- tetragonal V4MoIr5(110) surface [P4/mmm, no. 123], t_film = 3.9 Å: r²SCAN+SOC (remark: doubtful) density of states within about 0.2 eV of the Fermi level 1.064 states/eV per atom
- rhombohedral Hf2V3Co [R-3m, no. 166], neutral interstitial N atom (N_i), 24-atom supercell, elemental reference states: HSE06 hybrid DFT (remark: doubtful: it includes the strain energy of another functional's geometry) formation energy -1.08 eV
- rhombohedral BaCN2, Pb substituting for Ba (Pb_Ba), 1/12 substitution: HSE06 hybrid DFT lattice constant a 15.08 Å, lattice constant c 7.385 Å, mean distance from the doped site to its 10 nearest neighbours 2.949 Å, change in volume per atom -0.450 %
- BaIn4Ge2 [P42/mnm], As substituting for Ge, 1 in 8: r2SCAN meta-GGA density of states within about 0.4 eV of the Fermi level 0.436 states/eV per atom
- tetragonal SrTiPt2Al [I-4m2, no. 119], neutral Al antisite on the Ti site (Al_Ti), 25-atom supercell, elemental reference states: DFT (PBEsol) formation energy -0.61 eV
- tetragonal YbOBr [P4/nmm, no. 129], 2D sheet, 2-layer stack: HSE06+D3(BJ) (remark: 4f levels left out) calculated smallest direct gap 5.744 eV
- BaSn2O3 [Pca21], neutral O vacancy (site 3 of 3), 24-atom cell: HSE06 hybrid DFT calculated widest gap near the Fermi level 1.164 eV, calculated gap between filled and empty levels 1.164 eV
- tetragonal Nb2Ni2GeSi [P4mm, no. 99], Mo substituting for Nb (Mo_Nb) (next to 4 Ge, 4 Nb, 4 Ni and 1 Si), 1/8 substitution: DFT (PBEsol) density of states within about 0.4 eV of the Fermi level 0.680 states/eV per atom
- tetragonal Ti2VSn(110) surface [P4/mmm, no. 123], t_film = 11.7 Å: r2SCAN meta-GGA work function 4.54 eV
- La6GeTe3S2 [C2/m], (010) surface, 6.4 Å film: r2SCAN meta-GGA work function 2.45 eV
- Ti2As, thin (001)-oriented layer, thickness ~14 Å, V replacing the outermost Ti atoms: DFT (PBEsol) work function 3.66 eV
- hexagonal Pt3Pd3Zn [P6_3/m, no. 176], neutral vacant Pt site (Va_Pt), 28-atom supercell, elemental reference states: r2SCAN meta-GGA formation energy 0.91 eV